Computed values

CoNiSi (space group Pnma) | PBEsol+DMFT at 600 K with a fixed double counting, paramagnetic | paramagnet's gap by DMFT 0.0 eV | mass enhancement by DMFT 1.53 | electronic heat capacity coefficient γ by DMFT, per formula unit 9.5 mJ/(mol K²) | largest instantaneous local moment along one axis by DMFT 1.40 μB | paramagnet's largest lasting local moment along one axis by DMFT 0.29 μB